{"compound": "a-Si₃N₄ slab terminated by NH₂ (4.3 nm⁻²) and NH (4.3 nm⁻²)", "system": "reaction Mo(PhEt)2 → Mo(PhEt)* + PhEt (Mo(PhEt)2 = bis(ethylbenzene)molybdenum) at a full inhibitor layer of acetylacetone (enol) (bound by Hacac + NH2* → C5H7O2* + NH3; 3.4 per nm²), less one molecule per cell,, 1.16 nm² slab cell, gas phase at 10 Pa", "method": "transition-state theory on optB88-vdW//r²SCAN+rVV10", "remark": "not checked against measurements; crowded by its periodic images; from a constrained structure, not a true saddle; its edge-sharing tetrahedra may be unusually reactive; one patch of a glass that a learned potential made; the slab has a lower form; the true top may be higher; with estimated vibrations", "log10 of the net rate per site in s⁻¹ at 150 °C, ignoring competing reactions": -30.0, "log10 of the net rate per site in s⁻¹ at 250 °C, ignoring competing reactions": -24.9, "log10 of the net rate per site in s⁻¹ at 350 °C, ignoring competing reactions": -21.4}
{"compound": "methyl-terminated amorphous SiO₂ with residual OH (2.8 Si-CH₃ and 1.4 OH per nm²), a model of SiOCH", "system": "reaction O-H* + SiHCl3 → O-SiHCl2* + HCl, 1.45 nm² slab cell, gas phase at 10 Pa", "method": "transition-state theory on r²SCAN+rVV10", "remark": "this method missed its lab check on sticking probabilities; a higher saddle may lie on the way; one patch of a glass that a learned potential made; the slab may have a lower form", "log10 of the net rate per site in s⁻¹ at 150 °C, ignoring competing reactions": -6.1, "log10 of the net rate per site in s⁻¹ at 250 °C, ignoring competing reactions": -5.1, "log10 of the net rate per site in s⁻¹ at 350 °C, ignoring competing reactions": -4.3, "log10 of the net rate per site in s⁻¹ at 450 °C, ignoring competing reactions": -3.8}
{"compound": "pristine Ru(0001)", "system": "reaction Ru(EtCp)2 → C14H17Ru* + H* (by C-H scission; Ru(EtCp)2 = bis(ethylcyclopentadienyl)ruthenium) at a full inhibitor layer of diethyl sulfide (bound by Et2S → C2H5S* + C2H5*; 2.5 per nm²), 1.57 nm² slab cell, gas phase at 10 Pa", "method": "transition-state theory on r²SCAN+rVV10", "remark": "not checked against measurements; an unconfirmed saddle; assumes that the H is carried off; the inhibitors move aside, over an unknown barrier; with estimated vibrations", "log10 of the net rate per site in s⁻¹ at 150 °C, ignoring competing reactions": -6.3, "log10 of the net rate per site in s⁻¹ at 250 °C, ignoring competing reactions": -5.4, "log10 of the net rate per site in s⁻¹ at 350 °C, ignoring competing reactions": -4.8}
{"compound": "pristine W(110)", "system": "reaction Mo(CO)6 → Mo(CO)5* + CO* at a full inhibitor layer of butanal (bound by butanal → C4H7O* + ½ H2; 4.0 per nm²), 1.48 nm² slab cell, gas phase at 10 Pa", "method": "transition-state theory on optB88-vdW//r²SCAN+rVV10", "remark": "not checked against measurements; from a constrained structure, not a true saddle; the inhibitors move aside, over an unknown barrier; the product can fall back, so it assumes a further step that takes 1 s; with estimated vibrations", "log10 of the net rate per site in s⁻¹ at 150 °C, ignoring competing reactions": -12.7, "log10 of the net rate per site in s⁻¹ at 250 °C, ignoring competing reactions": -11.0, "log10 of the net rate per site in s⁻¹ at 350 °C, ignoring competing reactions": -11.2}